Simulation summary

Crystal & Space group & Case & Theory & Typical distance from Cu to the nearest Cu [Å] & Typical distance from Cu to the nearest Al [Å] & Typical distance from Cu to the nearest Ir [Å] & Typical distance from Al to the nearest Al [Å] & Typical distance from Al to the nearest Ir [Å] & Typical distance from Ir to the nearest Ir [Å] \\
\hline
IrAl & Pm$\bar{3}$m & Cu randomly substituted for Al, 2.8 per 100 lattice sites, or 6% of the Al sites & GGA-PBEsol & 4.37 & 2.94 & 2.59 & 2.98 & 2.56 & 2.97 \\